According to PBEsol+U, Ge substituting for O in 2H-BaNiO3 in P63/mmc (1 in 18) has a net μ_spin per cell of 4 μB and a largest on-site spin moment of 1.031 μB.

At the r2SCAN level, a neutral S vacancy defect (VS) (site 3 of 8) in ordered Cd₀.₇₅Zn₀.₂₅S in Pm, #6 (supercell of 32 atoms) shows a theoretical max. energy gap near E_F of 1.468 eV and a theoretical HOMO-LUMO gap of 1.468 eV.

According to BEEF-vdW, the (11-20) surface of Ti2CAs in R-3m (9.5 Å film) has a vacuum work function of 4.5 eV.

At the HSE06 level, SnGe5Te6 in Pm shows a theoretical max. energy gap near E_F of 0.714 eV and a theoretical HOMO-LUMO gap of 0.714 eV.

At the HSE06 level, FrK₂Au₃Bi₂ in R3̄m, #166 shows a formation enthalpy of -0.4 eV/atom.

At the HSEsol level, a neutral Ti vacancy defect (VTi) in ordered Sr₀.₅Ca₀.₅TiO₃ in I4̄2m, #121 (supercell of 40 atoms) shows a theoretical max. energy gap near E_F of 1.799 eV, a theoretical HOMO-LUMO gap of 0.326 eV, a net μ_spin per cell of 4 μB and a largest on-site spin moment of 0.438 μB.

According to r2SCAN, a neutral Sn vacancy defect (Va_Sn) in Ta₃V₄Sn in P4/mmm, #123 (supercell of 32 atoms) has an average DOS within approximately ±0.4 eV of the Fermi level of 1.170 states/eV per atom.

At the HISS level, the (100) surface of Zr2TiSi2 in P4/mbm (13.6 Å film) shows a theoretical E_gap of 0.0 eV.

According to MACE-MPA-0 (machine-learned potential), the (100) surface plane of Cu₅Al₂Si in I4/mmm, #139 (9.4 Å slab) has a surface energy per unit area of 1.1 J/m2.

According to r2SCAN, the (010) surface plane of Ta₂W₄Mo in Cm, #8 (6.7 Å slab) has an average DOS within approximately ±0.2 eV of the Fermi level of 0.899 states/eV per atom.

At the HISS level, Nb₂CoNi₃ in P6₃/mmc, #194 shows a theoretical E_gap of 0.0 eV.

According to PET-MAD-S 1.6 (machine-learned potential), CsTlTe in P3m1 has a second-order elastic constant C44 of 11.78 GPa, a Poisson's ratio ν_H in the Hill approximation of 0.304, a longitudinal sound speed in the polycrystalline material of 1.984 km s⁻¹, a v_t (polycrystal) of 1.052 km s⁻¹ and an elastic Debye temperature θ_D of 97.75 K.

At the r2SCAN level, the (110) surface of Ta2WAl in P4/mmm (9.4 Å film) shows an average distance from each atom to its closest neighbor of 2.705 Å, a film thickness t from the outermost nuclear positions of 7.837 Å and a closest atom–atom distance of 2.659 Å.

According to r2SCAN, neutral antisite vanadium on the Co sublattice in V₂MoCo in Fm3̄m, #225 (32 atoms per supercell, pure elements as reference) has an energy of formation of -0.2 eV.

At the SevenNet-0 (machine-learned potential) level, ordered Zr₀.₇₅Ti₀.₂₅CoNiZn in I4̄2m, #121 (remark: doubtful: it relaxed to a cell whose proportions differ from the given one's by over 8%) shows a Voigt–Reuss–Hill shear modulus of 25.01 GPa, a Hill Young's modulus E_H of 71.06 GPa, a maximum phonon frequency at Γ (simulation cell) of 232.8 cm^-1, an E_mix (ref. TiCoNiZn and ZrCoNiZn, both I4̄m2) of -12.15 meV atom⁻¹, a Poisson's ratio ν_H in the Hill approximation of 0.421 and a longitudinal sound speed in the polycrystalline material of 4.786 km s⁻¹.

According to HSE06, the (001) surface plane of rock-salt lead polonide (9.9 Å slab) has an average distance from each atom to its closest neighbor of 3.235 Å, a film thickness t from the outermost nuclear positions of 6.611 Å and a closest atom–atom distance of 3.164 Å.

At the HSE12s level, the (101) surface plane of Ti₂Ni₂Ga in P4/mbm, #127 (9.6 Å slab) shows a vacuum work function of 3.6 eV.

According to PBEsol, a Ga-for-Co substitution (GaCo) in Mn₂CoGe in F4̄3m, #216 (1 of 8 replaced) (remark: doubtful) has an average DOS within approximately ±0.4 eV of the Fermi level of 0.786 states/eV per atom, a spin polarization around the Fermi energy of 64.95 %, a net μ_spin per cell of 24 μB and a largest on-site spin moment of 2.665 μB.

According to PBEsol, the (101̄0) surface plane of ThPtAl in P6̄2m, #189 (6.2 Å slab) has a vacuum work function of 3.0 eV.

According to r2SCAN, the (10-10) surface of Ca2RuGa3 in P63/mmc (4.7 Å film) has a surface energy per unit area of 0.9 J/m2.

According to MS0, a neutral Ga-on-P antisite (site 2 of 2) in Ga4P3Sb in I-42m (32-atom cell) has a theoretical HOMO-LUMO gap of 0.000 eV.

According to r2SCAN+rVV10, NbWSe₂Te₂ in Cm, #8 has a formation enthalpy of -0.5 eV/atom.

At the r2SCAN level, a P-for-Se substitution (PSe) in ordered Hg₀.₅Zn₀.₅Se₀.₂₅Te₀.₇₅ in R3m, #160 (1 of 4 replaced) shows a substitution energy of 1.4 eV.

According to HSE06, a neutral Pb vacancy defect (VPb) in Sc₂PbZrO₆ in Pmn2₁, #31 (supercell of 40 atoms) has a theoretical max. energy gap near E_F of 2.889 eV and a theoretical HOMO-LUMO gap of 1.529 eV.